DFT results

Task: estimate the SCAN result for FeAlSn in I4mm (at the lattice parameters of FeAlGe).
Answer: density of states within about 0.2 eV of the Fermi level 0.147 states/eV per atom, spin polarisation near the Fermi level 99.50 % and largest spin moment on one atom 1.155 μB

Task: estimate the DFT (LDA) result for ZrNiAs in Cmcm (+1.6% equibiaxial strain in (001), other strain components zero).
Answer: density of states within about 0.2 eV of the Fermi level 0.857 states/eV per atom

Q: What does DFT (r2SCAN) give for Ti2Cu3 in I4/mmm?
A: The density of states within about 0.2 eV of the Fermi level is 0.537 states/eV per atom, the spin polarisation near the Fermi level is -18.56 % and the largest spin moment on one atom is 0.518 μB.

Q: What does DFT-PBEsol give for V2Ir3Zn in P4/mmm (at 3 GPa)?
A: The density of states within about 0.2 eV of the Fermi level is 0.882 states/eV per atom.

Task: estimate the DFT-PBEsol result for Y3Ga2PbGe in Cm.
Answer: density of states within about 0.2 eV of the Fermi level 0.609 states/eV per atom

Q: What does rev-vdW-DF2 give for V6CrGe in Pm-3 (at a pressure of 6 GPa)?
A: The density of states within about 0.2 eV of the Fermi level is 0.825 states/eV per atom.

Task: estimate the rSCAN result for Hg7Ag2 in P-31m (at the lattice parameters of Au7Ag2).
Answer: density of states within about 0.2 eV of the Fermi level 0.291 states/eV per atom

Task: estimate the LAK result for TiAu4 in I4/m (remark: doubtful: the average over energy may be far from the value at the Fermi level itself, and can even change the other way).
Answer: density of states within about 0.2 eV of the Fermi level 0.633 states/eV per atom